Calculated properties

Mg5Zn3O8 (P4/mmm) by r2SCAN, at 300 K with vibrations → vibrationally corrected r²SCAN volume at 300 K 9.61 Å^3/atom
Mo4Sb2O17 (P-1) by DFT (r2SCAN) → mass density 5.26 g/cm^3, E_compound − E_competing phases 24 meV per atom, cohesive energy 5.15 eV/atom
LiCu3Ti2O6(1 0 0) slab (C2/m), slab: large by the study of adsorption in HSE06+D4 (starting from r2SCAN's structures) → CO adsorption energy (HSE06+D4) -0.36 eV
ScTiN2 (R-3m) by DFT (r2SCAN) → volume 10.3 Å^3/atom
Cs10Si4Te2Se (Cm) by r2SCAN+rVV10 → volume 44.6 Å^3/atom
Zr5Sn3 (P6_3/mcm) by DFT (r2SCAN) → volume 22.8 Å^3/atom
FeGaAl(0 0 1) slab (I4mm), slab: large by RPBE → DFT (RPBE) adsorption energy for H* -0.34 eV, DFT (RPBE) adsorption energy for N* -0.71 eV, DFT-RPBE ΔΔE_ads(H − N) 0.36 eV
ordered Sn0.5Ge0.5Se (Pmc2_1) by r2SCAN+rVV10 → volume 25.3 Å^3/atom